DFT results

1. orthorhombic ZnSb (Pbca), Ge dopant on a Sb site (Ge_Sb), substituted fraction x = 1/16: r²SCAN+D3(BJ)-ATM (remark: doubtful: it includes the strain energy of another functional's geometry) substitution energy E_sub 0.78 eV